Computed values

Task: estimate the TPSS result for BaPdAgIn [R3m].
Answer: V/N 27.1 Å³/atom